alpha-quartz silicon(IV) oxide, O vacancy next to an As-on-Si substitution, charge 0, spin 1/2, about C1 symmetry, nucleus: O with 1 Si at 1.60 Å and 1 As at 1.78 Å, 4.56 Å from the atom with the most spin
functional: DD-PBE0 on HSE06 geometries
isotropic ¹⁷O hyperfine coupling a: -98.2 MHz
axial ¹⁷O hyperfine coupling b (A∥ = a + 2b): -12.0 MHz
quadrupole coupling eQVzz/h of ¹⁷O: -6.85 MHz
net spin on the atom (in its Voronoi cell): 0.074 electrons

amorphous ternary oxide containing indium and zinc in a mole ratio of 1 to 1, In atom (bonded to 5 O; 2.86 Å from the defect) at interstitial H (charge +1; as a hydroxyl; nearest metals Zn at 2.4 Å, In at 2.5 Å, Zn at 2.6 Å, In at 2.6 Å and In at 2.7 Å)
functional: r2SCAN meta-GGA
remark: not checked against measurements; a learned potential made the glass; without the cell's charged background, about 0.2 eV higher per unit of positive charge; with the core hole its sign may differ
initial-state In 1s binding-energy shift (relative to its element's mean in the defect-free film): -0.25 eV
initial-state In 1s binding-energy shift (relative to the same atom without the defect): -0.06 eV

an N vacancy near the interface of SiO2 on the polar faces of GaN, 5.9 Å into the GaN from interface 2, the N face, (000-1), of GaN against SiO2, at a site bonded to 4 Ga, Fermi level at the VBM of GaN, against N2 molecules
functional: HSE06 hybrid DFT
remark: one site in one model; not checked against measurements
formation energy (charge +2): 0.68 eV
formation energy (charge +1): 1.08 eV
formation energy (charge 0): 4.11 eV
formation energy (charge -1): 7.22 eV

reaction MoBr4(g) + CH3OH(g) → Mo(s) + CO(g) + 4 HBr(g)
functional: rev-vdW-DF2
remark: this method missed its lab check, putting depositions too far uphill
electronic reaction energy: 2.40 eV
reaction free energy with each gas at 1 bar (200 °C): 0.13 eV
reaction free energy with each gas at 1 bar (300 °C): -0.25 eV
reaction free energy with each gas at 1 bar (400 °C): -0.62 eV

a-InGaZnO (In:Ga:Zn = 2:1:1), O atom (bonded to 1 In and 3 Zn; to 1 In and 4 Zn without the defect; 3.73 Å from the defect) at an O vacancy holding one H (charge +1; as H on metal; the missing O was bonded to 2 In and 1 Ga; nearest metals In at 2.1 Å, In at 2.4 Å, Zn at 2.6 Å, Ga at 2.7 Å and Zn at 3.1 Å)
functional: HSE06 on r²SCAN geometries
remark: such values missed their lab check; a learned potential made the glass
quadrupole coupling C_Q of ¹⁷O: 1.88 MHz

isolated neutral Mg–K diatomic system, lowest electronic state found, unrestricted calculation
functional: scalar-relativistic ωB97M-V
remark: unlike r2SCAN's
net number of unpaired spins (0.6 Å apart): 1

otherwise H-passivated Si(110) surface, reaction SiH2Cl2(g) → SiH2Cl* + Cl* (dissociative adsorption) at two top atoms that surface each other across a trough (bare Si and bare Si), A = 1.25 nm² per surface cell
functional: HSE06-D3(BJ)//r²SCAN+rVV10
remark: r2SCAN+rVV10 missed its lab check on barriers; a lower path may exist
activation barrier (from the adsorbed state): 0.35 eV
transition-state energy (relative to the separated reactants): -0.09 eV
reverse barrier: 2.46 eV
overall barrier (largest rise from any state to a later one): 0.35 eV

removal of CO from gaseous Pt(CO)$_2$(PF$_3$) to leave Pt(CO)(PF$_3$)
functional: ωB97M-V//ωB97X-D3(BJ)
remark: not checked against measurements
bond dissociation energy at 0 K: 1.10 eV

carbon-doped oxide (SiCOH) with two CH3 for every three Si (amorphous Si$_{27}$C$_{18}$O$_{45}$H$_{54}$ model), reaction Si-O + CH3OH → Si-OCH3 + H-O of one molecule with one Si-O bond, one representative site, d(Si–O) = 1.62 Å, ∠Si–O–Si = 145°, attacked Si bound to 4 O, leaving O to 2 Si
functional: rev-vdW-DF2 on r²SCAN+rVV10 geometries
remark: barely checked against measurements; the glass is a bond-switching model; probably about 0.2 eV too low, to judge by coupled cluster on molecules
transition-state energy (relative to the free gas and the empty glass): 1.25 eV
activation barrier (from the molecule's lowest state beside the bond): 1.73 eV

nickel monosilicide (Pnma), Y diffusing by the vacancy mechanism, replacing nickel, paired with a nickel vacancy, b the shortest and c the longest axis
functional: r2SCAN meta-GGA
remark: not checked against measurements; activation energies built on it missed their lab check
migration barrier (along [010]): 2.31 eV
upper bound on the migration barrier (within the (001) plane): 2.97 eV
upper bound on the migration barrier (in all three dimensions): 3.31 eV
top of the highest hop in which the guest moves (above the lowest guest-vacancy pair): 2.31 eV

PtCl2(CO)2(g) + 3 SiH2Cl2(g) → PtSi(s) + 2 SiCl4(g) + 2 CO(g) + 3 H2(g)
functional: ωB97M(2) with measured sublimation enthalpies and rev-vdW-DF2's formation energy of the solid
remark: the same calculation in ωB97M-V missed its lab check
reaction enthalpy at 298 K: -2.68 eV

abstraction RhCl3(g) + SiH3(g) → RhCl2(g) + SiH3Cl(g)
functional: transition-state theory with Eckart tunneling on r²SCAN-D4//ωB97X-D3(BJ)
remark: not checked against measurements; in ωB97M-V at 300 °C it's limited by collisions, so only an upper bound; a ground state's spin is unsure; needs a change of spin, so may be far slower; overstated, as the saddle lies below the reactants
log10 of the rate constant in cm³ molecule⁻¹ s⁻¹ (100 °C, doublet path, high-pressure limit): -9.4
log10 of the rate constant in cm³ molecule⁻¹ s⁻¹ (200 °C, doublet path, high-pressure limit): -9.3
log10 of the rate constant in cm³ molecule⁻¹ s⁻¹ (300 °C, doublet path, high-pressure limit): -9.3
log10 of the rate constant in cm³ molecule⁻¹ s⁻¹ (400 °C, doublet path, high-pressure limit): -9.2

amorphous In-Ga oxide (In:Ga = 3:1), In atom (bonded to 6 O at 2.13 to 2.26 Å), defect-free, quenched sample 2
functional: r2SCAN meta-GGA
remark: such values missed their lab check, which had only other elements; a learned potential made the glass
quadrupole coupling C_Q of ¹¹⁵In: -175 MHz
field-gradient asymmetry η: 0.67

gas-phase electron-impact dissociative ionization BH$_2$(NH$_2$) + e⁻ → NH$_2$⁺ + BH$_2$ + 2e⁻
functional: ωB97M-V//ωB97X-D3(BJ)
remark: not checked against measurements
thermochemical threshold energy at 0 K: 17.22 eV

the gas-phase dissociative ionization e⁻ + Pt(PF3) → Pt + PF3⁺ + 2 e⁻
functional: r²SCAN-D4//ωB97X-D3(BJ)
remark: not checked against measurements; includes a large, rough spin-orbit shift; a ground state's spin is unsure
thermochemical threshold energy at 0 K: 14.25 eV

gas-phase dissociation ScH(OMe)2 → ScH(OMe) + OCH3
functional: PBE0-D3(BJ)//ωB97X-D3(BJ)
remark: not checked against measurements
bond dissociation energy at 0 K: 4.84 eV